First-principles data

[rev-vdW-DF2] isolated Zn adatom on a 1T-SnS2 monolayer (remark: the same calculation in r2SCAN+rVV10 missed its lab check on barriers): hopping barrier along the easiest diffusion direction = 0.838 eV
[r²SCAN+rVV10] bilayer of H-WSeTe (Se-W-Te from the bottom) in AbA AbA stacking, stacking notation starts at the bottom, capitals mark anions (remark: not checked against measurements): total energy relative to the AbA BcB configuration = 78.40 meV per unit cell, interlayer spacing d (between the facing atomic planes) = 4.044 angstrom, electrostatic potential offset between vacuum plateaus (top minus bottom) = 1407.8 mV
[HSE06 hybrid DFT] N_O with an additional H near the a-SiO2/a-InGaZnO4 interface, model 2, 1.5 Å deep in a-InGaZnO4, measured from interface 1 (remark: one site in one model; the defect moves or rebonds away from this site; an unsure charge correction; the passivant doesn't stay bonded at the defect; a nearby site is lower; a lower state of another sort isn't counted; includes a wider rearrangement of the stack; its depth differs with its charge; not checked against measurements): dissociation energy for release of a free H atom, defect charge q = +4 in both initial and final states = 2.83 eV
[r²SCAN with semicore states] amorphous In-Zn oxide (In:Zn = 1:2), Zn atom (bonded to 4 O at 1.94 to 2.00 Å), defect-free, quenched sample 3 (remark: such values missed their lab check; a learned potential made the glass): C_Q(⁶⁷Zn) = -7.1 MHz
[LAK on r²SCAN geometries] Bi-doped diamond (Fd-3m) with [Bi] = 2.8×10²¹ cm⁻³ (1.56 at.% on C sites), neutral dopants in a periodic supercell, undoped r2SCAN lattice parameters, without SOC (remark: not checked against measurements; its carriers are neither clearly free nor bound): VBM shift upon doping, with host-core alignment = 0.359 eV, valence-band-edge spectral weight after doping = 73 %, Bi character of the VBM = 11 %
[r2SCAN meta-GGA] amorphous InZnO_x (In/Zn = 2/1), O atom (bonded to 4 In; 2.95 Å from the defect) at an O vacancy with one H 3.1 Å away (charge -1; as H on metal; the missing O was bonded to 3 In; the metals nearest to the vacant site are In at 1.5 Å, In at 2.1 Å, In at 2.4 Å, Zn at 2.4 Å and In at 3.6 Å) (remark: not checked against measurements; a learned potential made the glass; it may ionize in a larger cell; metals trap two of the electrons, and in HSE06 such forms are almost never as stable as charge +1; includes a lasting rearrangement of the glass; without the cell's charged background, about 0.2 eV higher per unit of positive charge; with the core hole its sign may differ): O 1s XPS binding energy shift (initial-state approximation) referenced to the mean of all O sites in the defect-free film = 0.04 eV, initial-state O 1s core-level binding energy shift relative to the same atom in the defect-free structure = -0.01 eV
[rev-vdW-DF2] Pd_Pt defect 4.0 Å beneath the Si-terminated (011) surface of PtSi, lattice constants ordered b < a < c: perpendicular height of palladium measured from the outermost atoms of the clean surface = -3.94 angstrom, off-center displacement of Pd = 0.05 angstrom, closest palladium–silicon contact distance = 2.43 angstrom, closest palladium–platinum contact distance = 2.85 angstrom, Bader charge on Pd = -0.56 e, max. host atom displacement = 0.06 angstrom
[optB88-vdW//rev-vdW-DF2] the reaction CH2OH* → HCHO* + H* on Al-terminated D023-ZrAl3(110) (remark: not checked against measurements): ΔrE for separately adsorbed species = -0.43 eV
[r2SCAN meta-GGA] BP (F-43m) with O replacing 1.56% of the P atoms (6.7×10²⁰ cm⁻³), periodic impurity array (q = 0), undoped r2SCAN latt. params., site sym. 3m, w/o SOC (remark: not checked against measurements; other states lie between the host-like edges): calculated shift in bandgap energy from the undoped to the doped crystal (host-like band edges) = 0.039 eV
[rev-vdW-DF2] Si2H6* dissociating to SiH3SiH2* + H* on Co/Si-terminated CoSi(100) at 0.6 iPr-dad/nm², 1.56 nm² cell, iPr-dad: 1,4-diisopropyl-1,4-diazabutadiene (remark: not checked against measurements; it may split as it lands): ΔrE for separately adsorbed species = -0.68 eV
[finite-field PBEsol] low-cristobalite SiO2(101) (single-silanol coverage: 4.9 nm⁻²), those unreacted O-H bonds that were held in place (5 per cell) around the step Hf-O-H* + Ti(OMe)4 → Hf-O-Ti(OMe)3* + MeOH (earlier: HfCl4 binds at O-H and loses Cl as HCl, then H2O replaces the grafted group's Cl with OH, releasing HCl (three times)), cell covering 1.6 square nanometres (remark: not checked against measurements; each bond is taken as a local mode): combined infrared band strength of their stretches prior to the step, for polarisation normal to the surface = 256 km/mol
[PBE0-D3(BJ)//ωB97X-D3(BJ)] gas-phase dissociative ionization e⁻ + Sc(NH2)(OiPr)2 → Sc(OiPr)2 + NH2⁺ + 2 e⁻ (remark: not checked against measurements): 0 K thermochemical threshold energy = 15.18 eV